Calculations on the etch step (*Si)2(*SiF)Si• + HCl(g) → (*Si)2(*SiF)SiCl + H(g) (the dangling bond taking Cl from HCl) on fluorine-passivated Si(100)-2×1 surface with one fluorine atom on each dimer atom (1.18 nm² cell) with r2SCAN+rVV10 yield an outward dipole moment of the cell at the TS relative to the unreacted surface of 0.00 e Å, a transition-state Hirshfeld charge of the reacting silicon atom of 0.08 e, a transition-state Hirshfeld charge of the reacting chlorine atom of -0.06 e, a transition-state Hirshfeld charge of the reacting hydrogen atom of 0.03 e and a dipole moment change Δμz per cell (z pointing out of the surface, after minus before the step, any volatile product removed) of -0.06 e Å.